DFT results

We ran r²SCAN on CaLaSi4 [P6/mmm] and found that its average volume per atom is 20.9 Å³/atom.
When orthorhombic TiP2OS6 [Fdd2, #43] is calculated with r²SCAN, the crystallographic density D_x is 1.77 g/cm^3, the decomposition energy ΔE_d (compound minus competing phases) is 28 meV/atom and the cohesive energy of the solid is 4.10 eV per atom.
We ran r²SCAN on RbKWO4 [C2/m] and found that its ΔE_f is -2.36 eV per atom.
We ran HSE06 on monoclinic lithium tetrachlorogallate [P21/c, #14] and found that its calculated lowest direct bandgap is 6.04 eV.